Calculated properties

r2SCAN+rVV10 run on Sr2CaNi4 (R-3m) finished: net magnetization = 0.00 μB per atom
r²SCAN run on Sr15LaBiCr15O64 (P-4) finished: net magnetization = 0.00 μB per atom
r²SCAN run on BaYAgSe3 (Cmcm) finished: B0 = 48 GPa
r²SCAN run on TaGaSn (P4/nmm), (112) face finished: electron work function = 4.47 eV